First-principles data

* 2H-AlN, cerium substituting for aluminum: DD-RSH-CAM (remark: less sure for a partly filled d or f shell; not checked against measurements) transition level ε(+/0) measured from the VBM 3.22 eV, transition level ε(+/0) measured down from the CBM 3.18 eV
* β-Ga2O3 (C2/m), Te on O's site, on the O site with 3 Ga neighbours at a mean 1.91 Å, net spin 1 μB at charge +5 and 0 μB at charge +4: DD-r2SCAN (remark: it has rearranged away from the named sites; one charge is never the lowest (negative U); the same atoms are lower as another defect; an unsure charge correction) transition level ε(5+/4+) measured from the VBM 1.76 eV, transition level ε(5+/4+) measured down from the CBM 3.78 eV